First-principles data

r²SCAN+D3(BJ)-ATM gives the (110) surface of Ga2SiS (I-42d) (7.8 Å film) a surface energy of 0.87 J/m2.

WC gives the baddeleyite-type TaNO(100) surface (4.9 Å film) (remark: doubtful: it includes the strain energy of another functional's geometry) a surface energy of 1.33 J/m2.

DFT-r2SCAN predicts that the (100) surface of barium nickel silicide BaNiSi (P4/nmm, no. 129) (12.0 Å film) has a surface energy of 0.81 J/m2.

r²SCAN+SOC predicts that the (100) surface of Sr-Pt-Zn compound SrPtZn (P4/nmm, no. 129) (10.8 Å film) has a surface energy of 0.90 J/m2.

WC gives the (010) surface of copper tin telluride Cu$_2$SnTe$_3$ (Imm2, no. 44) (6.4 Å film) a surface energy of 0.41 J/m2.

PET-OMat-S (machine-learned potential) predicts that the (11$\bar{2}$0) surface of platinum nickel silicide PtNi$_2$Si$_4$ (R$\bar{3}$m, no. 166) (3.7 Å film) has a surface energy of 1.32 J/m2.

HSEsol predicts that the AlIn$_2$NAs$_2$(11$\bar{2}$0) surface (P3m1, no. 156) (5.9 Å film) (remark: doubtful: it includes the strain energy of another functional's geometry) has a surface energy of 0.68 J/m2.

DFT-PBEsol gives the (110) surface of Nb-W-Mo compound Nb$_3$W$_4$Mo (P4mm, no. 99) (9.0 Å film) a surface energy of 3.04 J/m2.